DFT results

vdW-DF3-opt1 predicts that C3 Ta2 V4 (P3m1, no. 156) (remark: doubtful: it includes the strain energy of another functional's geometry) has a formation energy of -0.53 eV per atom.

r2SCAN gives Ga1 Ir1 Zn1 (P-62m, no. 189) a resistivity from phonons at 300 K (in the basal plane) of 19.73 μΩ cm, a resistivity from phonons at 300 K (along c) of 42.34 μΩ cm, an electron-phonon coupling constant λ of 0.562 and an electrons' mean free path at 300 K of 5.800 nm.

GW (G₀W₀@HSE06) gives layered lithium niobite (-1% [11-20] uniaxial strain) a calculated band gap of 2.65 eV.

r2SCAN gives Ga2 Na2 S3 Se1 (C2, no. 5) a calculated smallest direct gap of 3.036 eV.

HSE06 gives Ba2SrO3 (Immm) a formation energy of -2.65 eV per atom.

r2SCAN gives As2 Ga5 P2 Sb1 (I-4m2, no. 119) an elastic constant C13 of 50.87 GPa, an elastic constant C33 of 117.5 GPa, an elastic constant C44 of 57.72 GPa, a Poisson's ratio (Hill average) of 0.235, a Vickers hardness (empirical estimate) of 7.134 GPa and a longitudinal speed of sound in a polycrystal of 5.245 km/s.

M06-SX predicts that As1 La1 S1 Sr1 (R3m, no. 160) (+1.8% shear deformation between [11-20] and [0001]) has a calculated smallest direct gap of 1.712 eV.

HSE06 predicts that Mo1 Si2 Zr1 (Pmm2, no. 25) (remark: doubtful: it includes the strain energy of another functional's geometry) has a formation energy of -0.36 eV per atom.